Computed values

Formula  Symmetry  Case  Theory  Remark  Change in the rigid work of separation per Al atom (from the pure crystal's) [eV]  Peak traction (in rigid separation, estimated at r2SCAN's peak opening) [GPa]  Relative change in the peak traction (from the pure crystal's, estimated at r2SCAN's peak opening) [%]
Ru (ruthenium)  P63/mmc  cleavage fracture on a (0001) plane decorated with Al_Ru substitutional defects, 15.79 Al per nm² or 1 per primitive cell of the plane, neutral cell, cut between atomic planes 2.13 Å apart  PBEsol on rescaled r²SCAN geometries  not checked against measurements  -0.37  38.0  -7.7